DFT results

According to MS2, AgBF5 (space group P4/n) has a density of electronic states g(E) within roughly 0.4 eV on either side of the Fermi level of 0.093 states/eV per atom. According to rMS-RPBEl, a neutral N vacancy (V_N) (site 1 of 2) in TiHf7C6N2 (space group Cm) (vs. pure elements, 32 atoms/cell) (remark: doubtful: it includes the strain energy of another functional's geometry) has a defect formation energy of 3.11 eV. At the HSE06 level, an arsenopyrite-type FeAsTe(010) slab (9.1-Å-thick slab) shows a valence band maximum below the vacuum level of 5.67 eV. At the HSE06 level, a neutral vanadium vacancy (Vac_V) (site 2 of 2) in MoNbV2Te8 (space group Pmm2) (24-atom host supercell) (remark: doubtful) shows a net spin magnetic moment per cell of 2.475 μ_B. At the rev-vdW-DF2 level, SnZn2Pt9 (space group P4/mmm) shows a density of electronic states g(E) within roughly 0.4 eV on either side of the Fermi level of 0.718 states/eV per atom. According to GAM, Si substituting for C (Si_C) in γ-molybdenum monocarbide (1 out of 18) (remark: doubtful: it includes the strain energy of another functional's geometry) has a ΔE_sub of 1.23 eV. At the SevenNet-0 (machine-learned potential) level, Zn4Mg4TeSSe6 (space group Cm) shows a polycrystalline transverse sound velocity of 2.137 km s⁻¹ and a Debye temperature from elastic constants of 242.4 K. At the r2SCAN+D3(BJ)-ATM level, P substituting for S (P_S) (4-fold site) in Sc3S4 (space group P-1) (1 out of 16) shows a ΔE_sub of 1.88 eV. According to HSE06, Te substituting for S (Te_S) (site 2 of 8) in Ga2Zn3CdAg2S8 (space group P1) (1 out of 16) has a ΔE_sub of 0.91 eV. At the r2SCAN+D3(BJ)-ATM level, Ge substituting for In (site 1 of 7) in a sheet of In7GaSe5S3 (1 in 14) shows a ΔE_sub of 1.88 eV. According to PBEsol, neutral Ga on the In site (Ga_In) in Ga3In2As3Sb2 (space group Cm) (vs. pure elements, 30 atoms/cell) has a defect formation energy of -0.20 eV. At the r2SCAN+rVV10 level, a neutral interstitial Li atom (Li_i) in VY6O12 (space group R-3) (38-atom host supercell) shows a density of electronic states g(E) within roughly 0.4 eV on either side of the Fermi level of 0.384 states/eV per atom, a spin polarization near EF of -20.28 %, a net spin magnetic moment per cell of 0.994 μ_B and a maximum local spin moment of 0.112 μ_B. According to HSE06, Li substituting for W (Li_W) in Al5W (space group P6_322) (1 out of 8) has a density of electronic states g(E) within roughly 0.4 eV on either side of the Fermi level of 0.194 states/eV per atom. At the PET-OMat-S (machine-learned potential) level, a neutral interstitial He atom (He_i) in ZrBa2S2Te2 (space group I4/mmm) (vs. pure elements, 35 atoms/cell) shows a defect formation energy of 0.31 eV. At the r2SCAN level, ordered Cd0.75Hg0.25O (space group Pmn2_1) shows a length of lattice vector a of 7.359 Å, a b-axis length of 6.372 Å, a c lattice constant of 5.660 Å, a theoretical density of 7.532 g/cm3, an average nearest-neighbor distance of 2.193 Å and a closest atom–atom distance of 2.179 Å. At the PBEsol level, MgN6 (magnesium azide) (space group Fddd) (remark: doubtful: it relaxed to a cell whose proportions differ from the given one's by over 8%) shows a cell volume per atom of 17.6 Å³ per atom. At the r2SCAN+D3(BJ) level, a MoLuRa2O6(110) slab (space group Fm-3m) (8.9-Å-thick slab) shows a surface energy per unit area of 1.51 J/m². According to r2SCAN+D3(BJ), an AgK4Cl5(110) slab (space group I4) (13.5-Å-thick slab) has a valence band maximum below the vacuum level of 4.71 eV. According to r2SCAN, VRb2F2Cl4 (space group C2/m) has a cell volume per atom of 25.6 Å³ per atom. At the LDA level, an AlBN2(11-20) slab (space group R3m) (8.5-Å-thick slab) shows a CBM depth below vacuum of 2.95 eV. According to r2SCAN+SOC, an In2PBi(110) slab (space group I-42d) (8.9-Å-thick slab) has a surface energy per unit area of 0.45 J/m². According to r2SCAN, SnInAg (space group P2/m) has a calculated bandgap energy of 0.00 eV. According to r2SCAN, the (110) surface of ScIrCoIn (space group F-43m) (4.4 Å film) (remark: doubtful) has a density of electronic states g(E) within roughly 0.2 eV on either side of the Fermi level of 0.578 states/eV per atom. At the HSE06 level, Fe3GaN4 (space group P-43m) (remark: doubtful: a missing or small moment may come from starting with too little spin, or none) shows a density of electronic states g(E) within roughly 0.4 eV on either side of the Fermi level of 0.155 states/eV per atom. According to PET-OMAD-S (machine-learned potential), a neutral Sc-on-Y antisite (site 3 of 3) in Y3Sc2GaN6 (space group Cm) (36-atom cell, from the pure elements) has a defect formation energy of -0.36 eV. At the HSE06 level, the (10-10) surface plane of BaZrO3 (barium zirconate) (space group R-3c) (5.1-Å-thick slab) shows a CBM depth below vacuum of 1.18 eV. At the MEAM (force field) level, Co8V5 (space group R-3m) shows a single-crystal elastic constant C44 of 72.68 GPa, a Poisson's ratio (Voigt–Reuss–Hill average) of 0.306, a longitudinal sound velocity vl (polycrystalline) of 5.881 km s⁻¹, a polycrystalline transverse sound velocity of 3.108 km s⁻¹ and a Debye temperature from elastic constants of 453.8 K. At the HSE06 level, a neutral O vacancy (site 1 of 4) in TiSi3O8 (space group P3) (36-atom cell) shows a mean outward relaxation of the nearest neighbours around the defect of -0.315 Å and a maximum change in position of a host atom of 0.354 Å. At the HSE06 level, a neutral Ga vacancy (site 2 of 2) in InGa6AlN8 (space group P-4m2) (32-atom cell, from the pure elements) (remark: doubtful: it includes the strain energy of another functional's geometry) shows a defect formation energy of 7.58 eV. At the r2SCAN level, Sn2InAlBa4As2 (space group Pm) shows a Debye temperature from elastic constants of 181.1 K. At the r2SCAN level, the (101) surface of YIn6 (space group P4/nbm) (7.7 Å film) shows a density of electronic states g(E) within roughly 0.2 eV on either side of the Fermi level of 0.478 states/eV per atom. At the PBEsol level, InZnPd4Sc2 (space group R-3m) shows a cell volume per atom of 16.2 Å³ per atom.